Calculated properties

| Formula | Space group | Case | Functional | Result |
|---|---|---|---|---|
| tetragonal SrMg6Al2 | P4/mmm, tetragonal | - | GGA-PBEsol | arithmetic mean of the Voigt and Reuss shear moduli 21.43 GPa; Young's modulus (Voigt–Reuss–Hill average) 54.49 GPa; stiffness matrix element C11 65.41 GPa; stiffness matrix element C12 19.73 GPa; stiffness matrix element C13 34.40 GPa; stiffness matrix element C33 49.69 GPa |
| In2Ga2PSb3 | P3m1 | at 4 GPa | OFR2 | calculated energy gap 0.00 eV |
| cubic Si3P4 | P-43m, cubic | constrained to the Si3As4 lattice | GGA-PBEsol | Voigt-Reuss-Hill Poisson ratio ν_VRH 0.118; polycrystalline longitudinal sound velocity 6.421 km s⁻¹; polycrystalline shear wave velocity 4.226 km s⁻¹; elastic Debye temperature θD 497.9 K |
| tetragonal Sr3HfTiO7 | I4mm, tetragonal | under biaxial strain of +0.75% in the (110) plane | r2SCAN meta-GGA | a-axis length 4.023 angstrom; c-axis lattice parameter 20.73 angstrom; crystallographic density Dx 5.951 g/cm3; ⟨dNN⟩ 2.142 angstrom; minimum first-shell distance around Ti 1.932 angstrom; longest Ti–neighbour distance in the first coordination sphere 2.012 angstrom |
| tetragonal WMo6 | I4/mmm, tetragonal | - | GGA-PBEsol | calculated energy gap 0.00 eV |
| orthorhombic BNH5I | Cmc21, orthorhombic | - | r²SCAN+D3(BJ) | mean atomic volume 12.3 Å3/atom |
| rhombohedral BeMg3S2Se2 | R3m, rhombohedral | - | HSE06 hybrid DFT | electron effective mass 0.26 m₀ |
| trippkeite copper(II) metaarsenite | - | - | r2SCAN meta-GGA | maximum atom-resolved spin moment 0.674 Bohr magnetons |